| formula | case | method | remark | quadrupole coupling C_Q of ¹¹⁵In [MHz] | field-gradient asymmetry η |
|---|---|---|---|---|---|
| amorphous phase of InGaZnO4 (3 K/ps quench) | In atom (bonded to 6 O; 3.85 Å from the defect) at an O vacancy holding one H (charge -1; as H on metal; the missing O was bonded to 2 In and 1 Ga; nearest metals Ga at 1.5 Å, In at 1.8 Å, In at 2.3 Å, Zn at 3.1 Å and Zn at 3.2 Å) | DFT (r2SCAN) | such values missed their lab check, which had only other elements; a learned potential made the glass; it may ionize in a larger cell; metals trap two of the electrons, and in HSE06 such forms are almost never as stable as charge +1 | -196 | 0.56 |